Simulation summary

Crystal  Space group  System  Theory  DOS near E_F (about ±0.4 eV) [states/eV per atom]
1T-Se2Ti  P-3m1, No. 164  niobium-for-titanium substitution, 1 in 9  r²SCAN+D3(BJ)-ATM  0.351